[PBEsol] SrMg11Ni (space group C2/m), neutral magnesium on the nickel site, 52-atom host supercell, chemical potentials taken from the elemental phases: formation energy = 0.06 eV
[HSE06] Al4ZrTiO10 (space group Amm2), neutral vacancy on the aluminum sublattice (site 2 of 2), 48-atom host supercell: theoretical widest band gap in the vicinity of the Fermi level = 2.264 eV, theoretical HOMO-LUMO gap = 2.264 eV, total spin moment ms of the cell = 3 Bohr magnetons, largest atomic spin magnetic moment = 0.750 Bohr magnetons
[LDA] Cd3HgSe2Te2 (space group Pm): theoretical HOMO-LUMO gap = 0.000 eV
[LDA] CaAu10Cu2 (space group P-1), neutral vacancy on the copper sublattice, 26-atom host supercell: density of states N(E) averaged over approximately EF ± 0.4 eV = 0.285 states/eV per atom